Calculated properties

crystal & method & result \\
\hline
Ag(100)|MgO|NiO|ZnO at −2% strain & VASP (PBE+U) & work function 3.42 eV; ordering energy 61.3 meV; work of separation 0.321 J/m² \\
Pd(100)|MgO|NiO|MgO at −0.2% strain & our DFT code (r²SCAN) & work function 3.24 eV; ordering energy 82.8 meV; film's stress -19.0 N/m; work of separation 1.02 J/m² \\